DFT results

We ran DFT-r2SCAN on the (100) C15 YbRh₂ surface (outermost layer half a plane of Rh, subsurface Yb) and found that its Yb magnetic moment (topmost sites, within atomic spheres) is 0.33 μB.